DFT results

formula & space group & method & ΔH$_{f}$ [eV/atom] \\
\hline
Ba$_{5}$IrPbGe & Fmmm & r²SCAN & -0.56 \\